Task: estimate the r²SCAN+rVV10 result for one H2O molecule in glassy SiO$_{2}$ (static structure, most stable location in one simulation box, center-to-nearest-atom distance in undisturbed glass: 2.75 Å, shortest contact: H···O 1.89 Å) (remark: a learned potential made the glass).
Answer: net molecular charge (Bader) -0.01 e, longest molecular bond length 0.970 Å, maximum atomic displacement of the glass 0.14 Å and glass strain energy 0.10 eV

Task: estimate the r²SCAN+rVV10 result for one CO2 molecule in organosilicate glass (SiCOH) with two methyl groups to three Si (modelled as Si27C18O45H54) (at one cell's bottleneck, centred 2.02 Å from the nearest atom of the undisturbed glass, closest contact O to H 2.14 Å, at the transition state) (remark: the glass is a bond-switching model).
Answer: net molecular charge (Bader) -0.04 e, longest molecular bond length 1.167 Å, maximum atomic displacement of the glass 0.58 Å and glass strain energy 0.30 eV

Q: What does r²SCAN+rVV10 give for one CO molecule in amorphous Si$_{40}$O$_{40}$N$_{18}$C$_{10}$H$_{14}$ cell representing SiOCN with 11 at.% H (at one cell's bottleneck, in a ring of 8 Si, 1 C, 2 N and 5 O atoms, centred 2.18 Å from the nearest atom of the undisturbed glass, closest contact C to H 2.36 Å, at the transition state) (remark: the glass is a bond-switching model; for the intact gas, which may also react with the glass)?
A: The net molecular charge (Bader) is -0.03 e, the molecular bond length d is 1.139 Å, the maximum atomic displacement of the glass is 0.24 Å and the glass strain energy is 0.10 eV.

Task: estimate the r²SCAN+rVV10 result for one NH3 molecule in amorphous SiCN:H with a hydrogen content of 39 at.% (simulation cell Si$_{36}$N$_{22}$C$_{28}$H$_{54}$) (static structure, most stable location in one simulation box, center-to-nearest-atom distance in undisturbed glass: 0.33 Å, shortest contact: N···Si 1.80 Å) (remark: the glass is a bond-switching model; bonds of the glass change).
Answer: net molecular charge (Bader) -0.09 e, longest molecular bond length 1.073 Å, maximum atomic displacement of the glass 2.34 Å and glass strain energy 1.49 eV

Task: estimate the r²SCAN+rVV10 result for one CO molecule in amorphous carbon hydrogenated to 36 at.% H (model composition C$_{96}$H$_{54}$) (static structure, most stable location in one simulation box, center-to-nearest-atom distance in undisturbed glass: 2.9 Å, shortest contact: C···H 2.68 Å) (remark: the glass is a bond-switching model; for the intact gas, which may also react with the glass).
Answer: net molecular charge (Bader) -0.02 e, molecular bond length d 1.138 Å, maximum atomic displacement of the glass 0.02 Å and glass strain energy 0.00 eV

Task: estimate the r²SCAN+rVV10 result for one H2O molecule in OSG (SiCOH) with a Si-CH$_{2}$-Si to Si-O-Si ratio of 1:3 (Si$_{32}$C$_{16}$O$_{48}$H$_{32}$ cell) (static structure, most stable location in one simulation box, center-to-nearest-atom distance in undisturbed glass: 2.19 Å, shortest contact: H···O 1.96 Å) (remark: the glass is a bond-switching model).
Answer: net molecular charge (Bader) -0.01 e, longest molecular bond length 0.971 Å, maximum atomic displacement of the glass 0.25 Å and glass strain energy 0.05 eV

Q: What does r²SCAN+rVV10 give for one N2 molecule in FSG dielectric (SiOF) with [F] = 7 at.% (Si$_{36}$F$_{8}$O$_{68}$) (static structure, most stable location in one simulation box, center-to-nearest-atom distance in undisturbed glass: 3.04 Å, shortest contact: N···F 3.05 Å) (remark: the glass is a bond-switching model)?
A: The net molecular charge (Bader) is 0.00 e, the molecular bond length d is 1.113 Å, the maximum atomic displacement of the glass is 0.06 Å and the glass strain energy is 0.00 eV.